First-principles data

| formula | space group | functional | magnetization M [Bohr magnetons per atom] |
|---|---|---|---|
| tetragonal TaYGe | P4/nmm | DFT (PBEsol) | 0.17 |